Crystal; Symmetry; System; Functional; Vacuum work function [eV]
(201)-oriented Nd₂Ni₂In surface; P4/mbm; without spin polarization; r2SCAN; 3.24